Simulation summary

PET-OMat-S (machine-learned potential) predicts that gallium replacing indium in Hf₂TiInC in P2/m (site fraction 1/6) has a ΔE_sub of -0.31 eV.

HSE06 hybrid DFT predicts that the (010) surface of In₂AlP₃ in Cmc2₁ (slab thickness = 10.5 Å) has an EA of 3.61 eV.

r2SCAN meta-GGA gives the (10-11) surface of Rh2AgSn4 in R-3m (3.6 Å film) a surface energy of 0.86 J m⁻².

GAM gives Mg₄ZrAg₅ in P4/mmm (remark: doubtful: it includes the strain energy of another functional's geometry) a formation enthalpy of -0.03 eV/atom.

PET-OMat-S (machine-learned potential) predicts that lutetium replacing niobium in L12 NbRu₃ (site fraction 1/8) has a ΔE_sub of 0.66 eV.

HSE06 hybrid DFT predicts that the (001) surface of AuAg in Pmma (20.0 Å film) has a calculated energy gap of 0.00 eV.

r2SCAN meta-GGA predicts that lead replacing silicon in alpha-quartz silica (site fraction 1/9) (remark: doubtful) has a calculated widest DOS gap near the Fermi level E_F of 3.590 eV. When undoped SiO2 (quartz, P3121) is measured, the band gap is 9.0 eV (approximate).

MACE-MPA-0 (machine-learned potential) gives IrNi₅ in C2/m a formation enthalpy of 0.01 eV/atom.